Calculated properties

| Formula | Symmetry | System | Method | Minimum optical phonon frequency ω_min at the Γ point (imaginary modes negative) [cm-1] |
|---|---|---|---|---|
| HfZr₃Ag₈ | Immm | cell parameters taken from HfZr₃Pd₈ | DFT-r2SCAN | -36.58 |
| TiMo2 | Cmmm | - | PET-OMat-S (machine-learned potential) | 128.5 |
| Ca₂Rh₂Ag | Immm | - | PET-OMAD-S (machine-learned potential) | 78.30 |
| Ba₄SiGeO₄Se₄ | Pm | - | MACE-MPA-0 (machine-learned potential) | 38.55 |
| HfCuPd3Zn | R3m | on the lattice of HfMn3CuZn | DFT-HSE06 | -128.8 |
| Ga₄Al₃NP₆ | R3m | - | PET-MAD-S 1.6 (machine-learned potential) | 45.89 |
| Ti2PdAl3 | R-3m | on the lattice of Zr2PdAl3 | DFT-HSE06 | 101.5 |
| Cd₄Zn₂S₃Se₃ | P3m1 | - | Stillinger-Weber (force field) | 39.30 |